crystal  case  functional  remark  log10 of the backward rate constant in s⁻¹ (300 °C, per site at unit coverages)  log10 of the reaction probability per collision from the gas (300 °C, if the layer doesn't block it)
reaction SiH3CH3* → CH3* + SiH3* on Si-terminated PtSi(011) (axes b < a < c) precovered with 3.8 CH2CHCH2 per nm²  slab cell with a surface area of 1.58 nm²  harmonic transition-state theory on RPBE//rev-vdW-DF2  the barrier may be too high, as the path starts above the reactants' lowest state  -14.2  -27.9